compound & symmetry & system & functional & remark & result \\
\hline
Mg5Ca3LiP5S & P3m1 & - & G0W0@r2SCAN & - & calculated band gap by G0W0 to which the spectrum is moved 2.57 eV; calculated band gap by G0W0 2.57 eV \\
Ta2O3Br3 & Amm2 & gap: G0W0, wavelength: 421, thickness: 500 & G0W0@r2SCAN & - & calculated band gap by G0W0 to which the spectrum is moved 2.54 eV \\
CaDy14ZrSe6S18 & C2 & gap: G0W0, wavelength: 589, thickness: 500 & G0W0@r2SCAN & 4f levels left out & calculated band gap by G0W0 to which the spectrum is moved 1.72 eV; calculated band gap by G0W0 1.72 eV \\